Si-site Au in alpha-N4Si3 (6c Wyckoff site, 4 N neighbors, mean distance 1.74 Å) was studied in r²SCAN, where its Bader charge on Au for defect charge state q = +2 equals 1.17 e, its Bader charge on Au for defect charge state q = 0 equals 0.98 e, its Bader charge on Au for defect charge state q = -2 equals 0.55 e and its Bader charge on Au for defect charge state q = -3 equals 0.25 e.